Simulation summary

PBEsol gives the (100) TiPt8 surface [I4/mmm, no. 139] (12.4 Å film) an E_vac − EF of 5.4 eV.

r2SCAN predicts that the (100) surface of LaRuFeP2 [I-4m2] (5.9 Å film) has an E_vac − EF of 4.2 eV.

r2SCAN predicts that the (110) surface of Sc3Ni2Ga [P4/mmm] (6.7 Å film) has an E_vac − EF of 3.7 eV.

mBEEF predicts that the (001) La5Ga2 surface [C2/c, no. 15] (4.3 Å film) has an E_vac − EF of 2.9 eV.

r2SCAN gives the (110) Ti3Se4 surface [C2/m, no. 12] (6.7 Å film) an E_vac − EF of 4.7 eV.

mBEEF predicts that a (11-20) film of PdSe (about 11 Å thick, with Te for the outermost Se) has an E_vac − EF of 5.0 eV.

LDA predicts that the (10-10) surface of TiCoGe [P63mc] (3.4 Å film) has an E_vac − EF of 4.5 eV.

r2SCAN predicts that the (10-10) surface of InSbSe2 [R-3m] (4.8 Å film) has an E_vac − EF of 4.6 eV.